DFT results

PBEsol predicts that hexagonal WMoSe2S2 (space group P-6m2, hexagonal) (carriers: electrons, per-atom: 0.05) has a superconducting temperature with 0.05 electrons per atom of 11.4 K, a superconducting temperature by anisotropic theory with 0.05 electrons per atom of 11.4 K, an electron-phonon coupling λ with 0.05 electrons per atom of 1.00 and a logarithmic mean energy of the phonons that couple with 0.05 electrons per atom of 13.8 meV.